Formula & System & Method & Result \\
\hline
gas-phase ligand exchange Cu(acac)2 + Si2H6 → CuH(acac) + CH3C(O)CHC(CH3)OSiH2SiH3 & acac: acetylacetonate & ωB97M-V//ωB97X-D3(BJ) & Eckart tunneling factor at the highest transition state (100 °C) 1; Eckart tunneling factor at the highest transition state (200 °C) 1; Eckart tunneling factor at the highest transition state (300 °C) 1; Eckart tunneling factor at the highest transition state (400 °C) 1 \\
gas-phase protolysis SiH(N(CH3)2)(NH2)2 + NH3 → Si(N(CH3)2)(NH2)3 + H2 & - & ωB97M-V//ωB97X-D3(BJ) & Eckart tunneling factor at the highest transition state (100 °C) 3.7; Eckart tunneling factor at the highest transition state (200 °C) 2.1; Eckart tunneling factor at the highest transition state (300 °C) 1.6; Eckart tunneling factor at the highest transition state (400 °C) 1.4 \\
gas-phase protolysis Ti(N(CH3)2)2Cl2 + N2H4 → Ti(N(CH3)2)(NH2NH)Cl2 + HN(CH3)2 & - & ωB97M-V//ωB97X-D3(BJ) & Eckart tunneling factor at the highest transition state (100 °C) 2.8; Eckart tunneling factor at the highest transition state (200 °C) 1.9; Eckart tunneling factor at the highest transition state (300 °C) 1.6; Eckart tunneling factor at the highest transition state (400 °C) 1.4 \\
reaction of IrCl3 with SiH2Cl2 to form Ir(SiHCl2)Cl2 and HCl in the gas phase & - & ωB97M-V//ωB97X-D3(BJ) & Eckart tunneling factor at the highest transition state (100 °C) 1; Eckart tunneling factor at the highest transition state (200 °C) 1; Eckart tunneling factor at the highest transition state (300 °C) 1; Eckart tunneling factor at the highest transition state (400 °C) 1 \\
the gas-phase ligand exchange Ti(CH3)2Cp2 + AlCl3 → Ti(CH3)2CpCl + AlCpCl2 & - & ωB97M-V//ωB97X-D3(BJ) & Eckart tunneling factor at the highest transition state (100 °C) 1; Eckart tunneling factor at the highest transition state (200 °C) 1; Eckart tunneling factor at the highest transition state (300 °C) 1; Eckart tunneling factor at the highest transition state (400 °C) 1 \\
gas-phase reaction SiF(CH$_3$)$_2$(N(CH$_3$)$_2$) + HF = SiF$_2$(CH$_3$)(N(CH$_3$)$_2$) + CH$_4$ & - & ωB97M-V//ωB97X-D3(BJ) & Eckart tunneling factor at the highest transition state (100 °C) 1.7; Eckart tunneling factor at the highest transition state (200 °C) 1.4; Eckart tunneling factor at the highest transition state (300 °C) 1.2; Eckart tunneling factor at the highest transition state (400 °C) 1.2 \\
the gas-phase ligand exchange Ti(CH3)2Cl2 + Al(CH3)3 → Ti(CH3)3Cl + Al(CH3)2Cl & - & ωB97M-V//ωB97X-D3(BJ) & Eckart tunneling factor at the highest transition state (100 °C) 1; Eckart tunneling factor at the highest transition state (200 °C) 1; Eckart tunneling factor at the highest transition state (300 °C) 1; Eckart tunneling factor at the highest transition state (400 °C) 1 \\
gas-phase formation of Sn(OH)$_2$Cl$_2$ and HCl from Sn(OH)Cl$_3$ and H$_2$O by protonolysis & - & ωB97M-V//ωB97X-D3(BJ) & Eckart tunneling factor at the highest transition state (100 °C) 1; Eckart tunneling factor at the highest transition state (200 °C) 1; Eckart tunneling factor at the highest transition state (300 °C) 1; Eckart tunneling factor at the highest transition state (400 °C) 1 \\
the gas-phase ligand exchange Ta(CH3)3Cl2 + SiH3N(CH3)2 → Ta(N(CH3)2)(CH3)2Cl2 + SiH3CH3 & - & ωB97M-V//ωB97X-D3(BJ) & Eckart tunneling factor at the highest transition state (100 °C) 1; Eckart tunneling factor at the highest transition state (200 °C) 1; Eckart tunneling factor at the highest transition state (300 °C) 1; Eckart tunneling factor at the highest transition state (400 °C) 1 \\
silylation channel of the gas-phase Al(CH$_3$)$_2$Cl + Si$_2$Cl$_6$ reaction leading to Al(SiCl$_3$)(CH$_3$)Cl + SiCl$_3$CH$_3$ & - & ωB97M-V//ωB97X-D3(BJ) & Eckart tunneling factor at the highest transition state (100 °C) 1; Eckart tunneling factor at the highest transition state (200 °C) 1; Eckart tunneling factor at the highest transition state (300 °C) 1; Eckart tunneling factor at the highest transition state (400 °C) 1 \\
the gas-phase oxidative addition Cu(acac) + CH3OH → CuH(CH3O)(acac) & acac: acetylacetonate & ωB97M-V//ωB97X-D3(BJ) & Eckart tunneling factor at the highest transition state (100 °C) 1; Eckart tunneling factor at the highest transition state (200 °C) 1; Eckart tunneling factor at the highest transition state (300 °C) 1; Eckart tunneling factor at the highest transition state (400 °C) 1 \\
the gas-phase protolysis Cu(dmap)2 + (CH3)2NNH2 → Cu(CH3N(CH3)NH)(dmap) + Hdmap & Hdmap: 1-dimethylamino-2-propanol, dmap: 1-dimethylamino-2-propoxide & ωB97M-V//ωB97X-D3(BJ) & Eckart tunneling factor at the highest transition state (100 °C) 1; Eckart tunneling factor at the highest transition state (200 °C) 1; Eckart tunneling factor at the highest transition state (300 °C) 1; Eckart tunneling factor at the highest transition state (400 °C) 1 \\
gas-phase reaction MoCl5 + SiH3OH → Mo(OSiH3)Cl4 + HCl & second reactant: a molecular model of a lone silanol, in its smallest model; surface modeled: silica & ωB97M-V//ωB97X-D3(BJ) & Eckart tunneling factor at the highest transition state (100 °C) 1.6; Eckart tunneling factor at the highest transition state (200 °C) 1.4; Eckart tunneling factor at the highest transition state (300 °C) 1.3; Eckart tunneling factor at the highest transition state (400 °C) 1.2 \\
gas-phase formation of WO(CH$_3$S)F$_3$ and HF from WOF$_4$ and CH$_3$SH by protonolysis & - & ωB97M-V//ωB97X-D3(BJ) & Eckart tunneling factor at the highest transition state (100 °C) 1; Eckart tunneling factor at the highest transition state (200 °C) 1; Eckart tunneling factor at the highest transition state (300 °C) 1; Eckart tunneling factor at the highest transition state (400 °C) 1 \\
the gas-phase insertion SiBr4 + SiHCl → SiHBrClSiBr3 & - & ωB97M-V//ωB97X-D3(BJ) & Eckart tunneling factor at the highest transition state (100 °C) 1; Eckart tunneling factor at the highest transition state (200 °C) 1; Eckart tunneling factor at the highest transition state (300 °C) 1; Eckart tunneling factor at the highest transition state (400 °C) 1 \\
RuCl3F + HF → RuCl2F2 + HCl (gas-phase protonolysis) & - & ωB97M-V//ωB97X-D3(BJ) & Eckart tunneling factor at the highest transition state (100 °C, quintet path) 1; Eckart tunneling factor at the highest transition state (200 °C, quintet path) 1; Eckart tunneling factor at the highest transition state (300 °C, quintet path) 1; Eckart tunneling factor at the highest transition state (400 °C, quintet path) 1 \\